Calculated properties

With DFT-r2SCAN, we obtain for La2Zn3Al6 (P-62m) an enthalpy of formation of -0.42 eV/atom. With DFT-r2SCAN, we obtain for Ca2Ni3IrSi4 (P-4m2) an enthalpy of formation of -0.73 eV/atom. With DFT-r2SCAN, we obtain for La4SnGeN (Cmcm) an enthalpy of formation of -1.04 eV/atom. Calculations on CsNaNpCl6 (P-31c) with r2SCAN+U yield an enthalpy of formation of -2.18 eV/atom. With r2SCAN+U, we obtain for Cs2PuI5Cl (Cm) an enthalpy of formation of -1.61 eV/atom. With r2SCAN+rVV10, we obtain for Pt2Bi3Te (P-3m1) an enthalpy of formation of -0.30 eV/atom. With DFT-r2SCAN, we obtain for Tl2ZnPdF6 (P4/mmm) an enthalpy of formation of -2.00 eV/atom. With DFT-r2SCAN, we obtain for La5Ir3In2 (I213) an enthalpy of formation of -0.76 eV/atom. Calculations on Ba4SrPu3O12 (Im-3m) with DFT-r2SCAN yield an enthalpy of formation of -3.17 eV/atom. With DFT-r2SCAN, we obtain for Y2AuGe (Amm2) an enthalpy of formation of -0.99 eV/atom. With DFT-r2SCAN, we obtain for ZnSe (R3m) an enthalpy of formation of -0.85 eV/atom. Experimentally, ZnSe (F-43m) has a formation enthalpy of -163 kJ/mol. Calculations on Rh3Ir7 (C2/m) with DFT-r2SCAN yield an enthalpy of formation of -0.01 eV/atom. With DFT-r2SCAN, we obtain for Ru9Zn7Sb8 (Fm-3m) an enthalpy of formation of -0.22 eV/atom. With r2SCAN+U, we obtain for low-temperature 2H-barium manganite an enthalpy of formation of -2.54 eV/atom. Calculations on TaCrP4 (Cm) with DFT-r2SCAN yield an enthalpy of formation of -0.48 eV/atom. With DFT-r2SCAN, we obtain for HgB12H12 (C2/c) an enthalpy of formation of -0.11 eV/atom. With DFT-r2SCAN, we obtain for ZrMo2Al4 (I4/mmm) an enthalpy of formation of -0.41 eV/atom. With r2SCAN+U+rVV10, we obtain for CuMnBr4 (P2) an enthalpy of formation of -0.79 eV/atom. With DFT-r2SCAN, we obtain for HfPd3Zn2 (P-3m1) an enthalpy of formation of -0.63 eV/atom. With DFT-r2SCAN, we obtain for AuBe (P213) an enthalpy of formation of -0.13 eV/atom. With r2SCAN+rVV10, we obtain for CsBaSb (P4/nmm) an enthalpy of formation of -0.97 eV/atom. Calculations on YbPtZn (Pnma) with DFT-r2SCAN yield an enthalpy of formation of -0.98 eV/atom. With r2SCAN+rVV10, we obtain for Rb3Bi2Cl6F3 (P-3m1) an enthalpy of formation of -2.08 eV/atom. Calculations on Cs2CaYbAs2 (P-4m2) with r2SCAN+rVV10 yield an enthalpy of formation of -1.06 eV/atom. Calculations on Mg2CrWO6 (P21/c) with r2SCAN+U yield an enthalpy of formation of -2.52 eV/atom. Calculations on Co2(SO4)3 (P-1) with r2SCAN+U yield an enthalpy of formation of -1.39 eV/atom. With DFT-r2SCAN, we obtain for BiPtScO6 (P42nm) an enthalpy of formation of -1.63 eV/atom. With r2SCAN+rVV10, we obtain for RbCdSb (P63/mmc) an enthalpy of formation of -0.49 eV/atom. Calculations on RaHgF4 (C2/c) with DFT-r2SCAN yield an enthalpy of formation of -2.82 eV/atom. With r2SCAN+rVV10, we obtain for AgAu2GeSe4 (I222) an enthalpy of formation of -0.08 eV/atom. Calculations on BaPdIn2Sn (I4mm) with DFT-r2SCAN yield an enthalpy of formation of -0.67 eV/atom. With DFT-r2SCAN, we obtain for Gd2CuSi3 (Fmmm) an enthalpy of formation of -0.77 eV/atom.